DFT results

Within RPBE//r²SCAN+rVV10, the etch step (*NH)2(*O)SiF + HF(g) + HF(g) → (*NH)2SiF2 + *OH + HF(g) (HF breaking the Si-O back bond, with a second HF as the proton's relay; NH in place of two of the site's O neighbours) on SiO2(101) surface in the α-cristobalite phase with a silanol number of 4.9 OH/nm² (single silanols) (cell area 1.63 nm²) (remark: not checked against measurements) is found to have a co-adsorption energy of the two reactant molecules (negative if bound) of -0.76 eV, a relative energy of the separated products (separated reactants = 0) of 0.18 eV, a ΔE_rxn (separated reactants → separated products, best site found) of 0.09 eV and a ΔE_rxn from isolated reactants to adsorbed products (before desorption) of -0.04 eV.

Within HSE06-D3(BJ)//r²SCAN+rVV10, the ligand transfer F* + B(CH3)3 → CH3* + BF(CH3)2, which hands CH3 to a top Mg atom (originally bonded to 5 F) on MgF2(110) (1.58 nm² supercell) (remark: r2SCAN+rVV10 missed its lab check on barriers; a lower path may exist; the product has a lower form) is found to have a highest overall barrier between any state and a later state, with the desorption step counted of 3.13 eV.

The etch step (*Ge)3GeF + HCl(g) → (*Ge)2GeClF + *GeH (HCl breaking the Ge-Ge back bond) on Ge(111), with one F on each top Ge atom (1.25 nm² cell) was studied in HSE06-D3(BJ)//r²SCAN+rVV10 (remark: r2SCAN+rVV10 missed its lab check on barriers), where its intrinsic barrier from the adsorbed state equals 1.65 eV, its transition-state energy relative to the separated reactants equals 1.53 eV, its E_a,rev equals 1.19 eV and its max_(i<j) (E_j − E_i) along the reaction path equals 1.65 eV.

Within LAK on r²SCAN geometries, a Zn atom (bonded to 4 O; 3.58 Å from the defect) at an O vacancy holding one H (charge -1; as H on metal; the missing O was bonded to 1 In and 3 Zn; nearest metals Zn at 1.6 Å, Zn at 1.9 Å, In at 2.1 Å, Zn at 2.5 Å and Zn at 3.1 Å) in amorphous In-Zn-O with In:Zn = 1:5 (remark: such values missed their lab check; a learned potential made the glass; it may ionize in a larger cell; metals trap two of the electrons, and in HSE06 such forms are almost never as stable as charge +1) is found to have an electric quadrupole interaction constant C_Q(⁶⁷Zn) of -16.7 MHz.

Within r²SCAN-D4//ωB97X-D3(BJ), the gas-phase electron-impact dissociative ionization e + La(OAc)3 → La(OAc)2⁺ + OAc + 2e (remark: not checked against measurements) is found to have a thermochemical reaction threshold ΔE(0 K) of 10.44 eV.

Within PBEsol on r²SCAN geometries, Ga migration by the vacancy mechanism in HfN in Fm-3m (on N's site, paired with a vacancy of N) (remark: the same calculation in r2SCAN missed its lab check) is found to have a diffusion activation energy at constant vacancy concentration of 3.31 eV.

Within rev-vdW-DF2, the reaction Al(C2H5)Cl2* → AlCl2* + C2H5* on Al-terminated NiAl(100) (remark: this method missed its lab check) is found to have an activation barrier relative to the adsorbed reactant of 0.59 eV and a transition-state energy referenced to the vapor-phase reactant of -2.03 eV.

the NH3-assisted Si-O hydrolysis step in aqueous etching of SiO2 (modeled by the Si(OSiH3)3-OH cluster) (1 M etchant, 3 more waters treated explicitly, associative channel) was studied in ωB97M-V/SMD//B3LYP-D4 (remark: this method missed its lab check), where its G(product complex) − G(separated reactants) at 25 °C equals 15.5 kJ mol⁻¹.

Within r²SCAN+rVV10, an I atom (in H2ISi; bonded to Si, and to Ga of the surface) of reacted SiH2I2 (split into H2ISi (on Ga and N) and I (on Ga)) on clean GaN(10-10) surface (adsorbate coverage of 1.01 per nm²) (remark: other products may be lower) is found to have a d_I-Si of 2.60 Å, a r(I_ads–Ga_surf) of 2.71 Å and a height h above the top non-H atom of the adsorbate-free slab of 2.5 Å.

Within DFT (PBEsol), migration of the Ag interstitial in rutile GeO2 in P42/mnm (path: the lowest for long-range travel along one line, charge +1) (remark: a rival form or path lies close; not checked against measurements) is found to have an activation volume for migration (positive when the barrier increases with pressure) of 1.9 Å³, a slope of migration energy vs. tensile biaxial strain in the (001) plane of -50 meV/%, a min. dE_m/dε over orientations (uniaxial stress ∥ [100], tensile ε > 0) of -50 meV/% and a maximum strain derivative of the migration barrier over orientations, uniaxial stress along [100] (tensile strain positive) of 25 meV/%.

Within DFT (PBEsol), Hf at the coincidence interface of Rh(111) with Ti-terminated TiN(111) (one solute atom per 1.00 nm², matched at 16:13 surface cells, rotated by 13.9°, TiN strained by -0.4% and -0.4%) (remark: not checked against measurements; an idealized interface, with no sites tried inside the TiN) is found to have a solute binding energy at the most stable site relative to a substitutional site in bulk Rh, negative if bound of -0.01 eV.

Within r2SCAN meta-GGA, an O atom (bonded to 1 Ga and 3 Zn; 3.29 Å from the defect) at interstitial H (charge -1; as a hydroxyl; nearest metals Zn at 2.4 Å, Ga at 2.4 Å, Ga at 2.6 Å, Ga at 2.8 Å and Zn at 3.1 Å) in amorphous phase of In-Ga-Zn-O with 1:3:6 cation stoichiometry (remark: such values missed their lab check; a learned potential made the glass; metals trap two of the electrons, and in HSE06 such forms are almost never as stable as charge +1) is found to have a ¹⁷O quadrupole coupling constant (C_Q) of 2.51 MHz and an electric-field-gradient (EFG) asymmetry η of 0.62.

The Ge-N pair (GeC–NC) in cubic diamond (C) (charge 0, spin 1/2, about Cs symmetry, nucleus: Ge with 1 N at 1.73 Å and 3 C at 1.77 to 1.79 Å, part of the defect, 2.69 Å from the atom with the most spin) was studied in r²SCAN on HSE06 geometries, where its ⁷³Ge NQCC (eQV_zz/h) equals -52.4 MHz and its Voronoi spin population of the atom equals 0.001 electrons.

heavily zinc-doped SiGe (F-43m, 1.5×10²¹ dopant atoms/cm³ on 6.25% of the silicon sites) (periodically doped ordered alloy, neutral impurities, r2SCAN cell parameters from before doping, excluding SOC) was studied in HSE06 on r²SCAN geometries (remark: this method missed its lab check), where its calculated doping-induced band gap change between the host-like band edges equals -0.298 eV.

Within optB88-vdW//rev-vdW-DF2, adsorbed (CH3)2NNH2 on Ru(0001) (cyclopentadienyl precoverage 1.9 nm⁻²) (supercell area of 1.59 nm²) (remark: the same calculation in rev-vdW-DF2 missed its lab check on clean surfaces; the clean surface's cell may differ in width) is found to have an adsorption energy difference from the bare surface (positive if weaker) of 0.49 eV.

Within r2SCAN meta-GGA, the Ge-vacancy pair (GeAl–VO) in α-Al2O3 (M_tot = 1 μ_B at q = -2, M_tot = 0 μ_B at q = -3) (remark: the same atoms are lower as another defect; a lower electronic state was found; such barriers missed their lab check, and real ones can be far lower) is found to have a height of the crossing point above the initial-state minimum in the configuration coordinate diagram, electron capture at q = -2 of 0.04 eV and a Marcus barrier height for electron trapping at the defect with charge -2 of 0.03 eV.

An O atom (bonded to 1 Ga and 2 Zn; 3.81 Å from the defect) at an O vacancy holding two H (charge 0; as two H on metals; the missing O was bonded to 1 Ga and 3 Zn; nearest metals Ga at 1.8 Å, Zn at 2.1 Å, Zn at 2.2 Å, Zn at 3.1 Å and Zn at 3.2 Å) in amorphous Ga-Zn oxide (Ga:Zn = 1:2) was studied in HSE06 on r²SCAN geometries (remark: such values missed their lab check; a learned potential made the glass; includes a lasting rearrangement of the glass), where its ¹⁷O quadrupole coupling constant (C_Q) equals 4.41 MHz.

Within r²SCAN molecular dynamics, the recoil ejection of MoCl2 from the surface of Cl-modified Mo(110) (4.8 Cl nm⁻² added to the bare surface) (MoCl2 kicked as a unit along the outward surface normal, shared ligands included, bound by 10 Mo-Mo and 4 Cl-Mo bonds, Mo 1.82 Å below the topmost atom, 0.84 nm² supercell, T = 0 K, one 9.885 eV recoil trajectory) is found to have a sum of the sphere-projected local magnetic moments on the MoCl2 at 197.96 fs of 3.28 Bohr magnetons and a sum of the sphere-projected local magnetic moments on the MoCl2 at 264.94 fs of 3.27 Bohr magnetons.

the cyclo-C(CH2)CHCHCHCH adsorption structure on Rh(100) was studied in rev-vdW-DF2, where its zero-point energy change on adsorption (ΔZPE) equals 0 eV, its net adsorbate charge (Bader partitioning of the electron density) equals -0.18 e, its adsorption-induced work function change at a coverage of one adsorbate per 1.16 nm² equals -0.80 eV and its highest harmonic vibrational frequency of the adsorbate equals 3102 cm⁻¹.

Within ωB97X-D3(BJ), the transition state of the gas-phase oxidative addition Co(CH2CHCH2)(CO)2 + HI → CoH(CH2CHCH2)I(CO)2 (singlet path, step 2 of 2) is found to have a r_I–H (bond cleaved in the reaction) of 1.93 Å, a Mayer bond index of the I-H bond that the reaction cleaves of 0.41, a distance between the Co and I atoms that become bonded in the reaction of 2.57 Å, a bond order (Mayer) of the Co–I bond formed on going from reactants to products of 0.66, a distance between the Co and H atoms that become bonded in the reaction of 1.52 Å and a bond order (Mayer) of the Co–H bond formed on going from reactants to products of 0.49.

An interstitial P atom (P_i) in Ni2Si in Pnma (P on the Si site with the host atom pushed off it, p(P2) = 1 bar, assuming no compound formation) was studied in RPBE on rescaled r²SCAN geometries (remark: not checked against measurements; the lowest interstitial has a host atom off its site, which may take a high barrier to reach; in the undisturbed crystal it would dissolve less, bind to vacancies more strongly and perhaps move faster), where its log10 of the phosphorus solubility (atoms per host atom) at 100 °C equals -38.7, its log10 of the phosphorus solubility (atoms per host atom) at 400 °C equals -23.8 and its log10 of the phosphorus solubility (atoms per host atom) at 800 °C equals -16.9.

a parallel-stacked MoSi2N4 bilayer on the sliding path from AbBcBbA BcCaCcB to AbBcBbA CaAbAaC stacking (strain: -2% biaxial, stacking order: bottom → top, anions: uppercase) was studied in DFT-LDA (remark: not checked against measurements), where its E_DW (shear wall, FK model) equals 1.327 eV/nm, its line energy of a tensile domain wall in the Frenkel-Kontorova model equals 2.292 eV/nm and its width of a tensile stacking boundary according to the Frenkel-Kontorova model equals 15.04 nm.

Within optB86b-vdW on r²SCAN geometries, Os in solid solution in MoP in P-6m2 (Δμ_i ≤ 0 and vacancy E_f ≥ 0 as the only bounds on the rich limits, no limits from other compounds) (remark: the same calculation in r2SCAN missed its lab check; this route is in doubt) is found to have a Mo-rich equilibrium activation enthalpy of diffusion via V_Mo, with its most stable site as the zero of energy of 5.99 eV, a Mo-rich equilibrium activation enthalpy of diffusion via V_P, with its most stable site as the zero of energy of 5.09 eV, a P-rich equilibrium activation enthalpy of diffusion via V_Mo, with its most stable site as the zero of energy of 4.62 eV and a P-rich equilibrium activation enthalpy of diffusion via V_P, with its most stable site as the zero of energy of 9.21 eV.

Within PBE0-D3(BJ)/SMD//B3LYP-D4 with 12 explicit outer waters, the aqueous equilibrium [Ru(C2H7NO)(H2O)4]²⁺ + H2O ⇌ [Ru(C2H7NO)(OH)(H2O)4]⁺ + H⁺ (ligand, in any protonation state: ethanolamine) (remark: the same calculation in ωB97M-V/SMD missed its lab check; the method's mean absolute error on like measurements is 2.2 log units) is found to have a pK_a at 25 °C of 8.5.